Computed values

GGA-PBE run on MoTaN₂ (space group P6̄), under uniaxial strain of +3% in the [112̄0] direction, other dimensions fixed finished: density of states within about 0.4 eV of the Fermi level = 0.469 states/eV per atom, energy relative to the unstrained cell = 13.34 meV/atom, uniaxial stress, positive in tension = 12.30 GPa
GGA-PBEsol run on Mo₃NbN₄ (space group P6̄m2), -2% equibiaxial strain in (101̄0) finished: density of states within about 0.2 eV of the Fermi level = 0.328 states/eV per atom, energy relative to the unstrained cell = 20.40 meV/atom, mean in-plane stress, positive in tension = -16.58 GPa
GGA-PBE run on Hf₃ZrSi₄ (space group Pmm2), external pressure of 9 GPa finished: volume = 16.6 Å³/atom
GGA-PBEsol run on BiCu (space group P6₃/mmc) finished: density of states within about 0.2 eV of the Fermi level = 0.398 states/eV per atom, mean Fermi velocity = 8.931 10⁵ m/s
PET-OMat-S (machine-learned potential) run on NiPt₃GeSi₃ (space group Pm) finished: volume = 14.9 Å³/atom
GGA-PBE run on CuAg7O4 (space group R-3m), +1% biaxial strain in the (10-10) plane finished: lattice constant c = 15.26 Å, density = 6.845 g/cm³, mean distance to the nearest neighbour = 2.026 Å, shortest distance from Ag to its first shell of neighbours = 2.061 Å, longest distance from Ag to its first shell of neighbours = 2.135 Å, strain normal to the (10-10) plane = -1.755 %
WC run on ZnMgO₂ (space group P3̄m1) finished: electron effective mass = 0.30 m_e
GGA-PBEsol run on Ni₅PdFeMn (space group Pmm2) finished: magnetic moment = 1.22 μB/atom
HSE06@PBE run on aluminum chloride (space group C2/m), -2.25% equibiaxial strain in (001) finished: calculated smallest direct gap = 6.658 eV
PBE+U run on Co₇LaO₁₂ (space group Im3̄) finished: volume = 9.4 Å³/atom
GGA-PBE run on AlSc₅N₆ (space group C2/m), +2% equibiaxial strain in (001) finished: longest distance from Al to its first shell of neighbours = 2.219 Å, strain normal to the (001) plane = -0.811 %
DFT-LDA run on GaAl₄N₅ (space group R3m) finished: calculated band gap = 2.88 eV